Calculated properties

r2SCAN ΔSCF on r2SCAN+rVV10 geometries gives a Cl atom (bonded to Si) of intact adsorbed SiH3Cl on bare Mo(110) surface (at a coverage of 0.89/nm²) (remark: not checked against measurements; at best metastable, as a reacted form is lower) a Cl 2p3/2 BE shift (after adding the work function of the surface without adsorbates, reference: Cl attached to Si in SiH3Cl vapor) of -2.28 eV, a Cl 2p3/2 BE shift, initial-state part (adsorbate-free surface WF added, reference: Cl bonded to Si in gas-phase SiH3Cl) of 0.15 eV and a Cl 2p3/2 BE shift due to final-state effects, referenced to Cl bound to Si in SiH3Cl vapor (WF of the adsorbate-free surface added to the BE) of -2.43 eV.
r2SCAN+rVV10//rev-vdW-DF2 predicts that the decomposition of adsorbed SiBr2I to adsorbed SiBr2 and adsorbed I on silicon-terminated HfSi(210) (indexed with b < c < a) (remark: not checked against measurements) has a ΔE_rxn (species adsorbed separately) of -0.31 eV.
LDA predicts that S-substituted polar orthorhombic HfO2 (Pca2_1) with S on 1.56% of the anion sites (Hf32O63S cell at zero stress, most favorable ferroelectric switching path found without constraints in 32 formula units) (remark: not checked against measurements) has a ferroelectric switching barrier of 46.8 meV per formula unit.
HSE gives a near-interface Si vacancy in Si2N2O/Si(001) (3.5 Å into the Si from interface 2, at a site bonded to 4 Si) (remark: one site in one model; one charge is only metastable; includes a wider rearrangement of the stack; its rebonding leaves an atom further out short of a bond; this method missed its lab check) an ε(+2/+1) − E_VBM, Si of -0.31 eV, a separation of the Si conduction-band bottom from the +2/+1 charge-state transition level, E_CBM − ε of 1.44 eV, an E(+2/+1) − EV, with EV of amorphous Si2N2O of 1.48 eV and a thermodynamic transition level (+2/+1), energy below the conduction band minimum of amorphous Si2N2O of 3.53 eV.
r2SCAN ΔSCF on r2SCAN+rVV10 geometries predicts that a surface O atom (bonded to 3 Hf, and to O of the adsorbate; 0.7 Å below the adsorbate-free surface's top heavy atom) beside adsorbed atomic O on bare monoclinic HfO2(-111) (coverage 0.76 per nm²) (remark: its lab check passed, but had no case like this) has an initial-state part of BE(O 1s) − BE(substrate O 1s) of 2.00 eV.
DD-RSH-CAM gives As on O's site in Zn2SnO4 (P4122) (on the 8d site with 3 Zn + 1 Sn neighbours at a mean 2.04 Å) a shortest As–O separation, defect charge +7 of 1.70 Å, an arsenic displacement from the lattice site in the +7 charge state of 2.53 Å, a shortest As–O separation, defect charge +5 of 1.77 Å, an arsenic displacement from the lattice site in the +5 charge state of 2.11 Å, a shortest As–O separation, defect charge +3 of 1.83 Å and an arsenic displacement from the lattice site in the +3 charge state of 1.24 Å.
r²SCAN predicts that an O atom (bonded to 2 Ga and 1 Zn; 3.74 Å from the defect) at interstitial H (charge +1; as a hydroxyl; nearest metals Ga at 2.4 Å, Ga at 2.4 Å, Ga at 2.6 Å, Ga at 2.9 Å and Ga at 2.9 Å) in amorphous GaZnO_x (Ga/Zn = 2/1) (remark: not checked against measurements; a learned potential made the glass; includes a lasting rearrangement of the glass; without the cell's charged background, about 0.2 eV higher per unit of positive charge; with the core hole its sign may differ) has an initial-state chemical shift of the O 1s binding energy from its mean in the defect-free film of -0.69 eV and an initial-state chemical shift of the O 1s XPS binding energy from the same atom's defect-free value of -0.09 eV.
RPBE on r2SCAN+rVV10 geometries gives one Zr atom on a substrate-free 1T-ZrS2 single layer with an isolated S vacancy in the upper atomic plane of S (remark: not checked against measurements; a trap on the path costs more to leave) a permeation barrier through the sheet from the upper side, relative to the adsorption site where the atom lands of 1.00 eV and a permeation barrier through the sheet from the lower side, relative to the adsorption site where the atom lands of 1.71 eV.
DD-RSH-CAM predicts that Re on Y's site in YAG (Y3Al5O12) (Ia-3d) (remark: spin-orbit coupling matters here, and is left out; less sure for a partly filled d or f shell; the host's gap may be too wide) has a (3+/2+) defect level above the top of the valence band of 2.13 eV, a (3+/2+) defect level below the bottom of the conduction band of 5.95 eV, a (2+/1+) defect level above the top of the valence band of 3.29 eV, a (2+/1+) defect level below the bottom of the conduction band of 4.79 eV, a (1+/0) defect level above the top of the valence band of 5.07 eV and a (1+/0) defect level below the bottom of the conduction band of 3.01 eV.
r2SCAN+rVV10 gives non-polar orthorhombic (Pbcn) HfO2 with La on 3.12% of the cation sites and P on 3.12% of the cation sites (stress-free, one quasi-random Hf30LaPO64 cell) (remark: not checked against measurements) a pseudocubic lattice parameter, shortest axis of 4.955 Å, an intermediate edge length of the pseudocubic cell of 5.187 Å and a long-axis lattice parameter of the pseudocubic cell of 5.671 Å.
HSE gives a regular Ga-O bond near the interface of Al2O3 on GaN(0001) (0.1 Å into the amorphous Al2O3 from interface 1, the Ga face, (0001), of GaN against Al2O3, total charge 0, reaction: among the atoms of Ga-O + HF, a step that breaks Ga-O, Al-F, O-H and Al-F and forms Ga-F, O-H, O-Al and O-Al) (remark: one path at one site in one model; not checked against measurements) an energy change from the isolated neutral site and gaseous HF to the initial state of -0.82 eV and a final-state energy, EFS, with the bare neutral site and HF in the gas phase as the energy zero of 0.43 eV.
DLPNO-CCSD(T)/CBS//B3LYP-D4 plus ωB97M-V/SMD solvation predicts that aqueous acid attack by H3O⁺ on cluster-modeled low-k organosilicate (Si(CH3)(OH)2-OH) with hydrolytic Si-O bond rupture (3 extra explicit H2O, [etchant] = 1 M, associative pathway) (remark: this method missed its lab check; probably too high, as the hydronium must stay beside the bond) has an activation free energy at 25 °C (largest rise from the reactants or any earlier minimum) of 81.3 kJ/mol and a log10 of the pseudo-first-order Eyring rate constant per bond in s⁻¹ at 25 °C and 1 mol/L etchant of -1.4.
RPBE//rev-vdW-DF2 predicts that the SiH4* + Br* → SiH3* + HBr* step on Si-terminated Mo3Si(110) bearing a Br precoverage of 7.4 atoms per nm² (supercell area of 1.35 nm²) (remark: the barrier may be too high, as the path starts above the reactants' lowest state; the layer rearranges into a higher form than its reference, and a lower one may exist; only an estimate, as no saddle converged) has an activation energy relative to the separately adsorbed reactants of 4.14 eV.
HISS predicts that nitrogen on the oxygen site near the SiO2/Si3N4 interface (5.2 Å into the amorphous SiO2 from interface 2, at a site bonded to 2 Si, Fermi level at the VBM of amorphous Si3N4, against N2 molecules and O2 molecules) (remark: one site in one model; not checked against measurements) has an E^f (q = +1) of 6.34 eV and an E^f (q = 0) of 5.41 eV.
PBE0-D3(BJ)//ωB97X-D3(BJ) predicts that WCl5(tetrahydrofuran) → WCl4(tetrahydrofuran) + Cl• (gas phase) (thf: tetrahydrofuran) (remark: not checked against measurements) has a dissociation energy at 0 K of 2.83 eV.
rev-vdW-DF2 predicts that the band of the In-O stretch of O bonded to Ga, In and Sn (mixed with the Sn-O stretch of O bonded to Ga, In and Sn; one mode per cell) at the reacting site before the step O-SnMe3* + H2O → O-SnMe2(OH)* + CH4 (earlier: SnMe4 binds at O-H and loses Me as CH4) on amorphous InGaZnO4 with 6.9 OH per nm² (1.2 nm² cell) (remark: such values missed their lab check in r2SCAN+rVV10; one small patch, and a learned potential made the glass) has a harmonic wavenumber of 510 1/cm.
HSE06//r2SCAN+rVV10 predicts that the removal of one surface atom as SiF(g) on F-for-H exchanged 4H-SiC(000-1) (12.2 per nm²) starting from one H on every top C (0.98 nm² supercell) (remark: not checked against measurements; a rebuilt layer, which a real surface needn't reach; an upper bound; on the hexagonally stacked one of this polytype's two terraces) has an energy required for removal at the least strongly held site found, any ligands being taken from the surface of 7.51 eV.
HSE06 on r2SCAN geometries gives a Zn atom (bonded to 4 O; 3.08 Å from the defect) at an O vacancy with one H 4.0 Å away (charge +1; as H on metal; the missing O was bonded to 3 Ga; the metals nearest to the vacant site are Ga at 1.7 Å, Ga at 2.1 Å, Ga at 2.4 Å, Ga at 3.0 Å and Ga at 3.4 Å) in amorphous Ga-Zn oxide (Ga:Zn = 5:1) (remark: such values missed their lab check; a learned potential made the glass; includes a lasting rearrangement of the glass) a nuclear quadrupole coupling constant C_Q of ⁶⁷Zn of -13.6 MHz.
RPBE//rev-vdW-DF2 predicts that the reaction IrF6* + Si* → IrF5* + SiF* on Si-terminated IrSi(011) (axes b < a < c) precovered with 7.6 Si per nm² (1.57 nm² cell) (remark: the surface itself rearranges; an adsorbed state may be short-lived; it may split as it lands; only an estimate, as no saddle converged; the top lies below the separated reactants or products) has an activation energy relative to the separately adsorbed reactants of -0.03 eV.
HISS predicts that a C vacancy with added 3 H near the interface of SiO2 on the polar faces of 4H-SiC (depth 3.8 Å in the 4H-SiC, SiO2 on Si-face (0001), interface 1) (remark: one site in one model; not checked against measurements) has an energy change on passivation with the atomic chemical potential set by H2 molecules and the Fermi level at the center of the 4H-SiC bandgap (negative if energy is released) of -1.07 eV.
GGA-PBEsol predicts that Ta54Al36N10 (amorphous) (generated by melt quenching) (remark: a learned potential made the glass) has a characteristic distance from N to its nearest N neighbour of 3.23 Å, a typical N-to-nearest-Al distance of 2.98 Å, a typical N-to-nearest-Ta distance of 2.08 Å, a characteristic distance from Al to its nearest Al neighbour of 2.59 Å, a typical Al-to-nearest-Ta distance of 2.68 Å and a characteristic distance from Ta to its nearest Ta neighbour of 2.77 Å.
HSE gives Ga at the Ge position (GaGe) in rutile germanium dioxide (charge 0, spin 1/2, about Cs symmetry, nucleus: O with 2 Ge at 1.97 to 2.00 Å and 1 Ga at 2.06 Å, with the most spin) a p contribution to the site's PAW-sphere spin magnetisation of 0.657 electrons.
r²SCAN gives La on Zr's site next to Nb on Zr's site in monoclinic ZrO2 (P21/c) (in its lowest form at each charge) (remark: not checked against measurements) a relaxation volume ΔV_rel of the 0 charge state of 9.5 Å³, a slope of the defect formation energy versus biaxial strain in the (001) plane (tensile positive) for charge state 0 of -153 meV/% and a strain derivative of the defect formation energy under uniaxial tension along [100], charge state 0 of -46 meV/%.
r2SCAN with a full core hole predicts that an O atom (neighbours Ga at 1.91 Å (which has 4 O), Ga at 1.94 Å (5 O), Ga at 2.02 Å (4 O), Zn at 2.35 Å (4 O)) in amorphous GaZnO_x (Ga/Zn = 1/2) (defect-free quenched model 7 in its rearranged, lower-energy state, convolved with a 1 eV broadening function, energy axis calibrated on the observed ZnO peak) (remark: such values missed their lab check; a learned potential made the glass) has an oxygen K-edge XAS onset (0.25 Mb cross-section threshold) of 532.76 eV, an O K-edge XAS centroid (528–548 eV) of 538.61 eV, an O K-edge XAS peak position (1st of 2 peaks) of 534.8 eV and an O K-edge photoabsorption peak location (no. 2 of 2) of 537.7 eV.
r2SCAN-D4/SMD//B3LYP-D4 gives the aqueous cleavage of the Si-N bond of Si(NH2)2(OH)-NHSiH3 (a cluster model of silicon nitride) by water (1 further explicit water, in pure water, associative path) (remark: this method missed its lab check; the change with temperature is unreliable; ωB97M-V's Si-N barriers are far below those from measured etch rates) a log10(k_Eyring/s⁻¹) per bond at 80 °C in pure water of 3.1 and a log10(k_Eyring/s⁻¹) per bond at 160 °C in pure water of 3.4.
G0W0@ωB97X-D3(BJ)//ωB97X-D3(BJ) gives gaseous Sc(SiMe3)Cl2 (name: dichloro(trimethylsilyl)scandium) (remark: not checked against measurements) a binding energy of occupied level 7 counted down from the HOMO, degenerate levels counted once of 13.7 eV, a binding energy of occupied level 8 counted down from the HOMO, degenerate levels counted once of 14.4 eV, a binding energy of occupied level 9 counted down from the HOMO, degenerate levels counted once of 15.4 eV, a binding energy of occupied level 10 counted down from the HOMO, degenerate levels counted once of 22.0 eV, a binding energy of occupied level 11 counted down from the HOMO, degenerate levels counted once of 22.8 eV and a binding energy of occupied level 12 counted down from the HOMO, degenerate levels counted once of 24.1 eV.
HSE gives W in an interstitial position (W_i) in Al8SbAs7 (F-43m) (ordered alloy) (remark: a lower state may be missing; a further charge may be stable; this method missed its lab check) an upper limit of the stable charge-state range of 2 e and a lowest stable charge state q of 0.00 e.
DD-RSH-CAM predicts that Co on Al's site in Ga3AlP4 (P-43m) (an ordered alloy) (remark: this method missed its lab check on levels) has a ZPL of the conduction-band-to-defect transition (initial charge state 0) of 2.13 eV, a relaxation energy for electron capture in charge state 0 of 0.13 eV, an average phonon energy for electron capture in charge state 0 of 32 meV, a lower limit of the Huang-Rhys parameter for electron capture at q = 0 of 4.0, a classical barrier for electron capture by multiphonon emission at a center of charge 0 of 7.64 eV and a photoluminescence peak energy for radiative recombination of a conduction-band electron with the defect in charge state 0 of 2.00 eV.
r²SCAN predicts that an O atom (bonded to 2 In and 1 Zn; 3.12 Å from the defect) at an O vacancy holding two H (charge +2; as one H on metal and a hydroxyl; the missing O was bonded to 4 In; nearest metals In at 2.1 Å, In at 2.3 Å, In at 2.3 Å, In at 2.6 Å and Ga at 3.5 Å) in amorphous InGaZnO_x (In/Ga/Zn molar ratio 3/1/2) (remark: such values missed their lab check; a learned potential made the glass) has a C_Q(¹⁷O) of 4.71 MHz and a quadrupolar asymmetry of 0.31.
B3LYP-D4/C-PCM predicts that the third intermediate in the aqueous cleavage of the Si-O bond of SiF3-OSiH3 (a cluster model of SiO2) by HF2⁻ (2 further explicit waters, etchant at 1 mol/L, associative path; at this point: adduct) has a d(Si–O) for the bond to the leaving group of 1.910 Å.
r²SCAN predicts that an In atom (bonded to 4 O and 1 H; to 5 O without the defect; 2.08 Å from the defect) at an O vacancy holding one H (charge +1; as H on metal; the missing O was bonded to 4 In; nearest metals In at 2.2 Å, In at 2.3 Å, In at 2.3 Å, In at 2.6 Å and In at 3.9 Å) in amorphous In2O3 (a-In2O3) (remark: such values missed their lab check, which had only other elements; a learned potential made the glass) has a ¹¹⁵In quadrupolar coupling constant C_Q of -248 MHz and a quadrupolar asymmetry of 0.41.
rev-vdW-DF2 gives cyclo[C(CHCH3)CHCHCHCH]* + * → cyclo[C(CCH3)CHCHCHCH]* + H* on CoSi2(110) (Co/Si-terminated) (remark: this method missed its lab check) a transition-state energy relative to the adsorbed reactant of 1.08 eV and an apparent activation energy relative to the gas-phase reactant of -1.14 eV.